Computed values

rhombohedral Al4C3(0001) on an orthorhombic BaTiO3(100) substrate was studied in r²SCAN+rVV10, where its work of separation equals 1.75 J/m², its shortest distance across equals 1.89 Å and its interface dipole equals -0.34 eV.

the orthorhombic LaInO3(100)/cubic Ge(110) heterojunction was studied in r²SCAN+rVV10 with HSE06 band edges, where its valence offset (film less substrate) equals -2.76 eV and its conduction offset (film less substrate) equals 0.92 eV.

type-A NiSi2(111)/Si(111) contact with Zr dopant on the interfacial Ni site (1.95 × 10¹⁴ atoms per square centimeter) was studied in DFT (r2SCAN) (remark: another sort of site lies lower; an idealized interface; this method failed its lab check), where its energy relative to the main interface site (in place of Ni, in the interior of NiSi2) equals 0.98 eV.

the cubic Cu2O(110)/cubic IrAs3(110) heterojunction was studied in r²SCAN+rVV10 with HSE06 band edges, where its valence offset (film less substrate) equals -1.27 eV and its conduction offset (film less substrate) equals -0.05 eV.

Cmcm TiSi2(001) on Fm-3m CaSe(100) was studied in r²SCAN+rVV10 with HSE06 band edges (remark: this method failed a lab check: a barrier's change between two metals on one substrate), where its electron barrier equals 1.32 eV and its hole barrier equals 1.53 eV.

a ScGa2 contact on CdSe(000-1) was studied in r²SCAN with HSE06 band edges (remark: this method failed its lab check), where its electron barrier equals 0.28 eV and its hole barrier equals 1.14 eV.

Within r²SCAN+rVV10, P42/mnm GeO2(101) on Pnma LaAsTe(100) is found to have a work of separation of 0.94 J/m², a shortest distance across of 2.45 Å and an interface dipole of 2.88 eV.

a La2Si2O7 gate dielectric on InP was studied in r²SCAN with hybrid band edges (remark: a learned potential made the glass; this method failed its lab check), where its electron barrier equals 3.296 eV and its hole barrier equals 2.125 eV.

a Zr5Te4 contact on 4H-SiC(000-1) was studied in DFT (r2SCAN), where its interface energy equals 1.88 J/m².

monoclinic Y2MoO6(100) on a tetragonal HfO2(100) substrate was studied in r²SCAN+rVV10, where its work of separation equals 1.74 J/m², its shortest distance across equals 2.07 Å and its interface dipole equals 0.48 eV.

Within r²SCAN+rVV10, Cm InGa3N4(010) [wurtzite (11-20)] on I4/mmm Ba2HfS4(001) is found to have a work of separation of 0.75 J/m², a shortest distance across of 2.44 Å and an interface dipole of 1.24 eV.

Within hybrid DFT (HSE06), H as an interstitial at the interface of C54-TiSi2(111) on Si(001) (1.12×10¹⁴ per cm²) (remark: an idealized interface; the same calculation in r2SCAN failed its lab check) is found to have a segregation energy (from the interior of Si) of -2.07 eV, a segregation energy (from the interior of C54-TiSi2) of -0.86 eV, a partition energy (inside C54-TiSi2 less inside Si) of -1.21 eV and a shift of the electron barrier (doped less clean) of 0.00 eV.